Calculated properties

With r2SCAN+rVV10 with HSE06 band edges, we obtain for CaHBr(001) (P4/nmm) on CdS(100) (F4̄3m) a valence band lineup (CaHBr measured from CdS) of -1.53 eV and a conduction band lineup (CaHBr measured from CdS) of 1.51 eV.
With r2SCAN+rVV10 with HSE06 band edges, we obtain for YCuO₂(112̄0) (P6₃/mmc) on PrOBr(001) (P4/nmm) (remark: 4f levels left out) a valence band lineup (YCuO₂ measured from PrOBr) of 3.04 eV and a conduction band lineup (YCuO₂ measured from PrOBr) of 1.59 eV.
With r2SCAN+rVV10 with HSE06 band edges, we obtain for LaGaO₃(001) (Pnma) on CuInS₂(110) (I4̄2d), coincidence cell 2 a valence band lineup (LaGaO₃ measured from CuInS₂) of -2.26 eV and a conduction band lineup (LaGaO₃ measured from CuInS₂) of 2.06 eV.
With r2SCAN+rVV10 with HSE06 band edges, we obtain for BaO(100) (Fm3̄m) on NaMgAs(101) (P4/nmm), coincidence cell 2 a valence band lineup (BaO measured from NaMgAs) of -1.78 eV and a conduction band lineup (BaO measured from NaMgAs) of -0.307 eV.
Calculations on Fm-3m KF(100) on 4H SiC(11-20) with r2SCAN+rVV10 with HSE06 band edges yield a valence band lineup (KF measured from SiC) of -5.57 eV and a conduction band lineup (KF measured from SiC) of -0.317 eV.
With r2SCAN+rVV10 with HSE06 band edges, we obtain for Fm-3m GeTe(111) on P-3m1 SnS2(0001) a valence band lineup (GeTe measured from SnS₂) of 2.32 eV and a conduction band lineup (GeTe measured from SnS₂) of 0.314 eV.
With r2SCAN+rVV10 with HSE06 band edges, we obtain for ZnSe(110) (F4̄3m) on ZnAl₂O₄(110) (Fd3̄m) a valence band lineup (ZnSe measured from ZnAl₂O₄) of 2.67 eV and a conduction band lineup (ZnSe measured from ZnAl₂O₄) of -1.03 eV.
With r2SCAN+rVV10 with HSE06 band edges, we obtain for Fm-3m CaTe(100) on I-42d CdSnAs2(110) a valence band lineup (CaTe measured from CdSnAs₂) of -0.456 eV and a conduction band lineup (CaTe measured from CdSnAs₂) of 1.38 eV.
With r2SCAN+rVV10 with HSE06 band edges, we obtain for GaN(112̄0) (P6₃mc) on Si(110) (Fd3̄m), coincidence cell 3 a valence band lineup (GaN measured from Si) of -1.88 eV and a conduction band lineup (GaN measured from Si) of 0.208 eV. When the interface of GaN with Si is measured, the valence band offset is 1.8 eV (in size) and the conduction band offset is 0.5 eV (in size).
Calculations on F-43m CdS(110) on Fm-3m Rb2O(111) with r2SCAN+rVV10 with HSE06 band edges yield a valence band lineup (CdS measured from Rb₂O) of -1.70 eV and a conduction band lineup (CdS measured from Rb₂O) of -2.34 eV.
Calculations on AcOCl(001) (P4/nmm) on CdSnP₂(100) (I4̄2d) with r2SCAN+rVV10 with HSE06 band edges yield a valence band lineup (AcOCl measured from CdSnP₂) of -2.18 eV and a conduction band lineup (AcOCl measured from CdSnP₂) of 2.31 eV.
With r2SCAN+rVV10 with HSE06 band edges, we obtain for FeP₂(010) (Pnnm) on Ca₄Sb₂O(001) (I4/mmm) a valence band lineup (FeP₂ measured from Ca₄Sb₂O) of -1.05 eV and a conduction band lineup (FeP₂ measured from Ca₄Sb₂O) of -0.803 eV.
With r2SCAN+rVV10 with HSE06 band edges, we obtain for BaF₂(110) (Fm3̄m) on SiO₂(100) (I4̄2d), coincidence cell 2 a valence band lineup (BaF₂ measured from SiO₂) of 0.491 eV and a conduction band lineup (BaF₂ measured from SiO₂) of 1.50 eV.
With r2SCAN+rVV10 with HSE06 band edges, we obtain for P63/mmc YSF(10-10) on Fm-3m CaS(100) a valence band lineup (YSF measured from CaS) of -1.07 eV and a conduction band lineup (YSF measured from CaS) of -0.931 eV.
Calculations on AlInN₂(010) (Pmc2₁) [wurtzite (10-10)] on Si(100) (Fd3̄m), coincidence cell 3 with r2SCAN+rVV10 with HSE06 band edges yield a valence band lineup (AlInN₂ measured from Si) of -1.88 eV and a conduction band lineup (AlInN₂ measured from Si) of -0.478 eV.
With r2SCAN+rVV10 with HSE06 band edges, we obtain for SrTiN₂(001) (P4/nmm) on Sr₂TiO₄(001) (I4/mmm), coincidence cell 2 a valence band lineup (SrTiN₂ measured from Sr₂TiO₄) of 1.94 eV and a conduction band lineup (SrTiN₂ measured from Sr₂TiO₄) of 0.318 eV.
Calculations on DyCl₃(021) (Cmcm) on WSe₂(0001) (P6₃/mmc) with r2SCAN+rVV10 with HSE06 band edges (remark: 4f levels left out) yield a valence band lineup (DyCl₃ measured from WSe₂) of -3.41 eV and a conduction band lineup (DyCl₃ measured from WSe₂) of -0.0416 eV.
With r2SCAN+rVV10 with HSE06 band edges, we obtain for ThNiSn(110) (F4̄3m) on Si(110) (Fd3̄m) a valence band lineup (ThNiSn measured from Si) of 0.0734 eV and a conduction band lineup (ThNiSn measured from Si) of -0.810 eV.
With r2SCAN+rVV10 with HSE06 band edges, we obtain for AlP(110) (F4̄3m) on NiF₂(110) (P4₂/mnm), coincidence cell 2 a valence band lineup (AlP measured from NiF₂) of 2.69 eV and a conduction band lineup (AlP measured from NiF₂) of -1.04 eV.
With r2SCAN+rVV10 with HSE06 band edges, we obtain for P63/mmc BN(0001) on P63/mmc LaSeF(0001) a valence band lineup (BN measured from LaSeF) of -1.88 eV and a conduction band lineup (BN measured from LaSeF) of 1.19 eV.
With r2SCAN+rVV10 with HSE06 band edges, we obtain for SiC(100) (F4̄3m) on LiF(100) (Fm3̄m) a valence band lineup (SiC measured from LiF) of 6.64 eV and a conduction band lineup (SiC measured from LiF) of -2.99 eV.
Calculations on R-3c InF3(0001) on Fd-3m Si(111) with r2SCAN+rVV10 with HSE06 band edges yield a valence band lineup (InF₃ measured from Si) of -5.42 eV and a conduction band lineup (InF₃ measured from Si) of -0.0961 eV.
With r2SCAN+rVV10 with HSE06 band edges, we obtain for BAs(110) (F4̄3m) on BeSiN₂(010) (Pna2₁) a valence band lineup (BAs measured from BeSiN₂) of 2.92 eV and a conduction band lineup (BAs measured from BeSiN₂) of -1.83 eV.
With r2SCAN+rVV10 with HSE06 band edges, we obtain for Fe₂O₃(0001) (R3̄c) on Al₂O₃(0001) (R3̄c) a valence band lineup (Fe₂O₃ measured from Al₂O₃) of 0.866 eV and a conduction band lineup (Fe₂O₃ measured from Al₂O₃) of -3.89 eV.
Calculations on AlSb(110) (F4̄3m) on Ca₄Sb₂O(001) (I4/mmm) with r2SCAN+rVV10 with HSE06 band edges yield a valence band lineup (AlSb measured from Ca₄Sb₂O) of 0.0670 eV and a conduction band lineup (AlSb measured from Ca₄Sb₂O) of 0.257 eV.
With r2SCAN+rVV10 with HSE06 band edges, we obtain for Ge₂As₂Te₅(0001) (P3̄m1) on Bi₂Se₃(0001) (R3̄m) a valence band lineup (Ge₂As₂Te₅ measured from Bi₂Se₃) of 0.903 eV and a conduction band lineup (Ge₂As₂Te₅ measured from Bi₂Se₃) of 1.13 eV.
With r2SCAN+rVV10 with HSE06 band edges, we obtain for Cu₂HgGeS₄(001) (I4̄2m) on Bi₂O₃(101̄) (P2₁/c) a valence band lineup (Cu₂HgGeS₄ measured from Bi₂O₃) of 0.864 eV and a conduction band lineup (Cu₂HgGeS₄ measured from Bi₂O₃) of -1.11 eV.
With r2SCAN+rVV10 with HSE06 band edges, we obtain for Cr₂O₃(011̄2) (R3̄c) on SiO₂(101̄0) (P3₂21) a valence band lineup (Cr₂O₃ measured from SiO₂) of 1.53 eV and a conduction band lineup (Cr₂O₃ measured from SiO₂) of -1.79 eV.
Calculations on GdScO₃(100) (Pnma) on CuGaSe₂(110) (I4̄2d) with r2SCAN+rVV10 with HSE06 band edges (remark: 4f levels left out) yield a valence band lineup (GdScO₃ measured from CuGaSe₂) of -2.65 eV and a conduction band lineup (GdScO₃ measured from CuGaSe₂) of 2.27 eV.
Calculations on MoO₃(100) (Pnma) on K₂O(111) (Fm3̄m) with r2SCAN+rVV10 with HSE06 band edges yield a valence band lineup (MoO₃ measured from K₂O) of -2.34 eV and a conduction band lineup (MoO₃ measured from K₂O) of -2.35 eV.
With r2SCAN+rVV10 with HSE06 band edges, we obtain for P42/mnm FeF2(110) on P42/mnm MnF2(110) a valence band lineup (FeF₂ measured from MnF₂) of 1.38 eV and a conduction band lineup (FeF₂ measured from MnF₂) of 0.272 eV.
Calculations on Pnma CuSbS2(001) on Pnma BiCuS2(001) with r2SCAN+rVV10 with HSE06 band edges yield a valence band lineup (CuSbS₂ measured from BiCuS₂) of 0.115 eV and a conduction band lineup (CuSbS₂ measured from BiCuS₂) of 0.552 eV.